First-principles data

formula & symmetry & method & calculated G0W0 band gap without excitonic effects [eV] \\
\hline
HfZrO4 (hafnium zirconate) & P-4m2 & G0W0@r2SCAN, before the exciton & 6.40 \\